compound	symmetry	functional	result
Ba5Zn4Al	P4/mmm	r2SCAN	electrons per atom (filled shells, Ba 5p) 6.0; band centre from the Fermi level (filled shells, Ba 5p) -14.05 eV; electrons per atom (filled shells, Zn 3d) 10; band centre from the Fermi level (filled shells, Zn 3d) -7.24 eV; electrons per atom (filled shells, Al 3p) 2.7; band centre from the Fermi level (filled shells, Al 3p) -0.91 eV
monoclinic Ca2CdO2Cl2	C2/m, monoclinic	r2SCAN	hole mass (at 7° from a) 1.9 m_e; hole mass (along b) 4.0 m_e; hole mass (at 7° from the normal to the ab plane) 5.6 m_e
RbBF4	Pnma	r2SCAN	quadrupole coupling size (B) 0.129 MHz; highest NQR line (B) 0.070 MHz
orthorhombic Ca3Ni6Sb4As2	Immm, orthorhombic	HSE06	calculated band gap with spin-orbit coupling 0.00 eV
tetragonal CaLaRu2Ge2	P4mm, tetragonal	r2SCAN	reflectance (450 nm) 43 %; reflectance (550 nm) 47 %; reflectance (633 nm) 53 %; reflectance (650 nm) 53 %
orthorhombic EuCuIn4	Cmcm, orthorhombic	r2SCAN	shear modulus 28.8 GPa; Young's modulus 73.6 GPa; Poisson ratio 0.28; density 7.96 g/cm³; hydrostatic bulk modulus 54.9 GPa; universal anisotropy index 0.33
tetragonal Rb2AgCuBr4Cl2	I4/mmm, tetragonal	r²SCAN+U+rVV10	absorption of a small sphere in water (400 to 700 nm) 18 μm²/μm³; absorption of a small sphere in water (700 to 1350 nm) 30 μm²/μm³
triclinic Hg2TaV2S6	P-1, triclinic	r²SCAN+rVV10	field gradient Vzz (Ta) 14.0 ×10²¹ V/m²; field gradient's asymmetry (Ta) 0.83; quadrupole coupling size (Ta) 1072 MHz; highest NQR line (Ta) 213 MHz; field gradient Vzz (V) -3.20 ×10²¹ V/m²; field gradient's asymmetry (V) 0.35